First-principles data

rev-vdW-DF2 run on Sn2Ge2SSe3 (Pm), (001)-plane biaxial strain: +3%, cell clamped out of plane finished: strain energy Es = 11.56 meV per atom, average of the two in-plane principal stresses (tension taken as positive) = 2.184 GPa
optB88-vdW run on ZnSbP (P3m1), in the HgSbP lattice (remark: without LO-TO splitting) finished: highest Γ-point phonon frequency = 325 cm⁻¹
WC run on InGa3P3Sb (Amm2) finished: average volume per atom = 24 A^3/atom
DFT (PBEsol) run on SnGa2CuSr (Imm2) finished: heat of formation = -0.4 eV per atom
DFT (LDA) run on Cu3InRh2O6 (C2/m) finished: average volume per atom = 12 A^3/atom
rev-vdW-DF2 run on AuSr2Ge (Amm2), in the Sr2IrGe lattice finished: calculated energy gap = 0.0 eV
SevenNet-l3i5 (machine-learned potential) run on GaPdBa2 (R3m) finished: heat of formation = -0.6 eV per atom
DFT (PBEsol) run on Rb5AgSOTe (P4mm) finished: electron effective mass m* = 0.37 m0
DFT (PBEsol) run on Hf2LaKO6 (C2/m) finished: frequency of the lowest Γ-point optical mode (negative values denote imaginary frequencies) = -26.55 cm⁻¹, mean clamped-ion dielectric constant = 3.357, directionally averaged long-wavelength refractive index = 1.832
DFT (LDA) run on CGe2Si5 (R3m) finished: N(E) within ~0.2 eV of EF = 0.090 states/eV per atom
rev-vdW-DF2 run on Zn5S4Te (I-4m2) finished: elastic stiffness constant C13 = 53.40 GPa, elastic stiffness constant C33 = 85.90 GPa, elastic stiffness constant C44 = 37.11 GPa, polycrystalline Poisson's ratio ν (Hill average) = 0.311, polycrystalline longitudinal sound velocity = 4.819 km/s, vt (polycrystal) = 2.523 km/s
DFT (PBEsol) run on Ta4Ti4SiGe3 (Amm2), +1.2% equibiaxial strain in (100) finished: N(E) within ~0.4 eV of EF = 0.624 states/eV per atom, strain energy Es = 5.623 meV per atom, average of the two in-plane principal stresses (tension taken as positive) = 4.392 GPa